Computed values

* ZrTaNb2N4 in R-3m, at 12 GPa: r²SCAN+rVV10 electronic density of states near the Fermi level (within about 0.2 eV) 0.360 states/eV per atom
* Ge3Sn in C2/m, applied [001]–[010] shear of +1.5%: DFT-PBEsol electronic density of states near the Fermi level (within about 0.2 eV) 0.100 states/eV per atom, energy relative to the unstrained structure 0.619 meV per atom, shear stress 0.508 GPa
* ZrNbC2 in R-3m: SCAN electronic density of states near the Fermi level (within about 0.2 eV) 0.306 states/eV per atom, avg. Fermi velocity vF 6.589 10⁵ m/s
* WSiC2 in P63mc: DFT-PBE electronic density of states near the Fermi level (within about 0.2 eV) 0.367 states/eV per atom
* HfTiSSe3, 2D slab: DFT-PBE (remark: doubtful) electronic density of states near the Fermi level (within about 0.2 eV) 0.119 states/eV per atom
* TiGeSi in F222, +1% biaxial (001) strain at constant perpendicular cell length: DFT-PBEsol electronic density of states near the Fermi level (within about 0.2 eV) 0.359 states/eV per atom, energy relative to the unstrained structure 2.489 meV per atom, direction-averaged in-plane stress σip (positive for tension) 2.976 GPa
* Th3Pb2 in P4/mbm: DFT-PBEsol electronic density of states near the Fermi level (within about 0.2 eV) 0.952 states/eV per atom, Hill shear modulus 38.52 GPa, Young's modulus E in the Hill approximation 99.60 GPa, elastic constant C11 131.2 GPa, elastic constant C12 58.92 GPa, elastic constant C13 58.77 GPa
* FeCoPtNi in Pmm2: DFT-PBE electronic density of states near the Fermi level (within about 0.2 eV) 0.993 states/eV per atom, avg. Fermi velocity vF 2.833 10⁵ m/s, spin polarization P close to the Fermi level -60.82 %, maximum site-projected spin moment 2.753 μB